Calculated properties

Q: What does r2SCAN meta-GGA give for Na3Tl3FeO8 (C2/m)?
A: The mean net atomic charge of Na from Bader analysis is 0.88 e, the mean net atomic charge of Tl from Bader analysis is 1.53 e, the mean net atomic charge of Fe from Bader analysis is 1.88 e and the mean net atomic charge of O from Bader analysis is -1.14 e.